formula & space group & case & theory & remark & result & lab value \\
\hline
hexagonal VN & P-6m2 & - & RPBE on rescaled r2SCAN geometries & - & heat of formation -1.0 eV per atom & VN (Fm-3m): formation enthalpy -1.14 eV/atom \\
homogeneous gas-phase protolytic reaction between RhCl(PF3)2 and CH3OH producing Rh(CH3O)(PF3)2 and HCl & - & - & collision-limit rate theory on PW6B95-D3(BJ)//ωB97X-D3(BJ) & the same calculation in ωB97M-V missed its lab check on rates; no saddle was found, and the real rate may be far lower & upper bound on log10 k$_{HPL}$ at 100 °C (k in cm³/molecule/s) -19.9; upper bound on log10 k$_{HPL}$ at 200 °C (k in cm³/molecule/s) -17.9; upper bound on log10 k$_{HPL}$ at 300 °C (k in cm³/molecule/s) -16.7; upper bound on log10 k$_{HPL}$ at 400 °C (k in cm³/molecule/s) -15.7 & - \\
reaction Ti(CH3CH(CH3)O)3* → Ti(CH3CH(CH3)O)2* + CH3CH(CH3)O* on Al-terminated γ-TiAl(110) & - & - & RPBE//rev-vdW-DF2 & this method puts whole depositions too far uphill; may include the slab's own magnetism & energy of reaction with all species adsorbed separately 0.47 eV & - \\
hexagonal Ru & P6$_{3}$/mmc & self-supporting film (orientation (0001), thickness 2.99 nm), 14 atomic layers thick, [11-20] transport direction, T = 300 K & RPBE on rescaled r2SCAN geometries & not checked against measurements & ballistic electrical conductance per unit width with a rigid -0.2 eV shift of the Fermi level 55.9 G₀/nm; ballistic electrical conductance per unit width with a rigid -0.1 eV shift of the Fermi level 55.4 G₀/nm; ballistic electrical conductance per unit width with a rigid +0.1 eV shift of the Fermi level 58.7 G₀/nm; ballistic electrical conductance per unit width with a rigid +0.2 eV shift of the Fermi level 58.5 G₀/nm & - \\
amorphous multicomponent oxide with In, Ga and Zn cations in a mole ratio of 2:3:1 & - & O atom (neighbours Ga at 1.83 Å (which has 3 O), Ga at 1.88 Å (5 O), In at 2.13 Å (5 O); 3.09 Å from the defect) at an O vacancy (charge +1; the missing O was bonded to 2 Ga and 1 Zn; nearest metals Ga at 1.8 Å, Zn at 2.0 Å, In at 2.5 Å, Ga at 3.0 Å and Zn at 3.2 Å) & HSE06 on r2SCAN geometries & a learned potential made the glass; it may ionize in a larger cell; this form is never the stable one in HSE06 & s-like net spin within the atom's PAW radius 0.007 electrons; l = 1 projected spin population in the atom's PAW augmentation sphere 0.030 electrons & - \\
α-Al2O3 & R-3c & Cu on Al's site, charge -1, spin 1/2, about C1 symmetry, nucleus: Cu with 6 O at 1.92 to 2.16 Å, part of the defect and with the most spin & DD-PBE0 on HSE06 geometries & not checked against measurements & nuclear quadrupole coupling constant e²qQ/h of ⁶³Cu -161 MHz & - \\
Ir & Fm-3m & free-standing 0.67 nm thick (111) film, 3 atomic layers, with 7.8 O atoms/nm² adsorbed in an ordered layer on the top face, 300 K, current along [10-1] & PBEsol on rescaled r2SCAN geometries & not checked against measurements; functionals differ widely on its moments & ballistic electrical conductance per unit width with a rigid -0.2 eV shift of the Fermi level 12.5 G₀/nm; ballistic electrical conductance per unit width with a rigid -0.1 eV shift of the Fermi level 13.1 G₀/nm; ballistic electrical conductance per unit width with a rigid +0.1 eV shift of the Fermi level 14.3 G₀/nm; ballistic electrical conductance per unit width with a rigid +0.2 eV shift of the Fermi level 11.6 G₀/nm & - \\
beta-Si$_{3}$N$_{4}$ & P6$_{3}$/m & defect pair of magnesium incorporated on the silicon sublattice and an interstitial oxygen atom (Mg$_{\mathrm{Si}}$–O$_{\mathrm{i}}$), charge state -2 & DFT (r2SCAN) & - & avg. Bader charge (2 N sites, 3.4 Å from defect center) -2.31 e; Bader partial charge q on one silicon atom lying 3.6 Å from the defect center 3.08 e; Bader partial charge q on one silicon atom lying 3.8 Å from the defect center 3.08 e; Bader partial charge q on one nitrogen atom lying 3.9 Å from the defect center -2.31 e & - \\
amorphous SiO2 with 2.1 OSiMe3 and 2.1 OH per nm² & - & band of the rock of CH3 bonded to Si (mixed with the antisymmetric Si-C stretch of CH3 bonded to Si; motion of the slab's own bonds; the 3rd highest in wavenumber of 3 such; 10 modes per cell), 1.5 nm² cell & r2SCAN+rVV10 & one small patch, and a learned potential made the glass; less sure, as it couples to atoms that were held & assigned motion's contribution to the vibrational band 58 % & - \\
the gas-phase oxidative addition Ru(C2H5)Cp(CO) + Si2H6 → Ru(C2H5)(SiH3)2Cp(CO) & - & - & transition-state theory with Eckart tunneling on r2SCAN-D4//ωB97X-D3(BJ) & the same calculation in ωB97M-V missed its lab check on rates; may be far slower at low pressure & log10 k at 100 °C (high-pressure limit, k in cm³ molecule⁻¹ s⁻¹) -20.6; log10 k at 200 °C (high-pressure limit, k in cm³ molecule⁻¹ s⁻¹) -19.4; log10 k at 300 °C (high-pressure limit, k in cm³ molecule⁻¹ s⁻¹) -18.5; log10 k at 400 °C (high-pressure limit, k in cm³ molecule⁻¹ s⁻¹) -17.9 & - \\
SiIN(CH$_{3}$)$_{2}$* dissociation to SiN(CH$_{3}$)$_{2}$* + I* over Si-terminated TiSi(210) (lattice constants b < c < a) & - & - & r2SCAN+rVV10//rev-vdW-DF2 & the same calculation in rev-vdW-DF2 missed its lab check & barrier height from the adsorbed reactant to the transition state 0.06 eV & - \\
β-Ga$_{2}$O$_{3}$ & - & defect pair of nitrogen incorporated on the oxygen sublattice and a missing gallium atom (N$_{\mathrm{O}}$–v$_{\mathrm{Ga}}$), charge -1, spin 1/2, on the Ga site with 4 O at a mean 1.84 Å and the O site with 3 Ga at a mean 1.87 Å, about C1 symmetry, nucleus: O with 1 N at 1.34 Å and 1 Ga at 2.05 Å, 1.34 Å from the atom with the most spin & r2SCAN on HSE06 geometries & this charge is never the stable one & quadrupolar coupling constant χ of oxygen-17 -12.0 MHz; atomic spin population (Voronoi partitioning) 0.244 electrons & - \\
a-InGaZnO$_{4}$ at a low density of 4.75 g/cm³ & - & Ga atom (bonded to 4 O at 1.83 to 1.85 Å), quenched structure 2, no defects & r2SCAN with semicore states & such values missed their lab check; a learned potential made the glass & C_Q (e²qQ/h) of ⁷¹Ga -12.2 MHz & - \\
Hf$_{0.5}$Zr$_{0.5}$O$_{2}$:B (6.25 cat%) in the monoclinic P21/c phase with compensating V_O on 1.56% of sites & - & stress-free, Hf$_{15}$Zr$_{15}$B$_{2}$O$_{63}$ SQS supercell, one configuration & r2SCAN+rVV10 & - & mean static dielectric constant at fixed strain 17.5; lowest eigenvalue of the clamped static dielectric tensor 15.1; middle eigenvalue of the static dielectric tensor at fixed strain 18.1; largest eigenvalue of the static dielectric tensor at fixed strain 19.3 & - \\
amorphous In-Ga-Zn oxide (In:Ga:Zn = 3:1:2) & - & O atom (bonded to 3 In and 1 Zn; 2.78 Å from the defect) at interstitial H (charge -1; as H on metal; nearest metals In at 1.8 Å, Zn at 1.8 Å, In at 2.8 Å, Zn at 2.8 Å and Zn at 3.0 Å) & LAK on r2SCAN geometries & such values missed their lab check; a learned potential made the glass; usually not the lowest form at this charge; includes a lasting rearrangement of the glass & C_Q(¹⁷O) 3.33 MHz & - \\
cubic GaAs & F-43m & γ-line for a rigid shift of 1/6[11-2] on the (111) plane, glide set & DFT (r2SCAN) & not checked against measurements & unstable stacking fault energy γ$_{usf}$ with relaxation only normal to the slip plane 1332 mJ/m²; u$_{max}$/u$_{slip}$ on the γ-line, with relaxation only perpendicular to the slip plane 0.5; ideal shear strength (atoms relaxed only normal to the slip plane) 18.82 GPa; generalized stacking fault energy (GSFE) at the end of the slip path, relaxed only normal to the fault plane 52.5 mJ/m² & - \\
Al(Me-amd)(C$_{2}$H$_{5}$)$_{2}$ adsorbed on Al/Co-terminated CoAl(110) & - & Me-amd: N,N'-dimethylacetamidinate & detailed balance with unit sticking on r2SCAN+rVV10//rev-vdW-DF2 & the same calculation in rev-vdW-DF2 missed its lab check on binding energies; the slab's lower magnetic state isn't used & log10 k$_{des}$ (s⁻¹) at 200 °C -1.7; log10 k$_{des}$ (s⁻¹) at 300 °C 2.3; log10 k$_{des}$ (s⁻¹) at 400 °C 5.1 & - \\
gas-phase reaction Ni(tmeda)Cl2 → NiCl2 + tmeda & - & tmeda: tetramethylethylenediamine & r2SCAN-D4//PBE0-D3(BJ) & not checked against measurements & molar reaction enthalpy at 298 K 223.9 kJ mol⁻¹ & - \\
gas-phase dissociative ionization e⁻ + SiEt(OMe)2 → Si(OMe)2 + C2H5⁺ + 2 e⁻ & - & - & r2SCAN-D4//ωB97X-D3(BJ) & not checked against measurements & thermochemical threshold E$_{th}$(0 K) 9.87 eV & - \\
amorphous In-Zn oxide (In:Zn = 1:3) & - & In atom (bonded to 6 O; 3.69 Å from the defect) at an O vacancy holding one H (charge +1; as H on metal; the missing O was bonded to 2 In and 2 Zn; nearest metals Zn at 1.8 Å, Zn at 2.3 Å, In at 2.5 Å, In at 2.6 Å and Zn at 2.8 Å) & HSE06 on r2SCAN geometries & such values missed their lab check, which had only other elements; a learned potential made the glass & ¹¹⁵In quadrupole coupling C_Q (eQV_zz/h) -162 MHz & - \\
diamond cubic Si & Fd-3m & interstitial tantalum atom (Ta$_{\mathrm{i}}$), charge +1, spin 1, about C3v symmetry, nucleus: Si with 4 Si at 2.33 to 2.36 Å, 4.82 Å from the atom with the most spin, mean of 3 alike & PBEsol on HSE06 geometries & the ground state is unsure; sensitive to the k-mesh & atomic spin population (Voronoi partitioning) 0.023 electrons & - \\
Co (0001), bare & - & reaction Ru(EtCp)2 → Ru(EtCp)* + EtCp* (Ru(EtCp)2 = bis(ethylcyclopentadienyl)ruthenium), 0.84 nm² periodic slab model & rev-vdW-DF2//r2SCAN+rVV10 & r2SCAN+rVV10 missed its lab check on barriers; a higher saddle may lie on the way; crowded by its periodic images & TS energy relative to separated reactants -0.39 eV & - \\
Si(001)/SiO$_{2}$/ZrO$_{2}$ stack & - & Si atom (bonded to 1 O at 1.64 Å and 3 Si at 2.33 to 2.44 Å; 0.6 Å into the Si from the Si/SiO2 interface at the channel's lower face) in a stack & hybrid DFT (HSE06) & one small model of the interface & Si IAO charge (ground state) 0.59 e & - \\
interstitial B at the Si-terminated CoSi$_{2}$(111)–N-terminated WC-type TaN(0001) coincidence boundary & - & preferred interstitial site, one solute in every 0.86 nm², 7:12 surface cells coincident, 10.9° twist, TaN lattice strained by -2.2% and -2.2% & DFT (r2SCAN) & not checked against measurements; an idealized interface, with no sites tried inside the TaN; a lower structure may exist; the clean interface may be only metastable & segregation energy from the CoSi$_{2}$ lattice interior, interstitial reference site (negative = stable segregation) -3.01 eV & - \\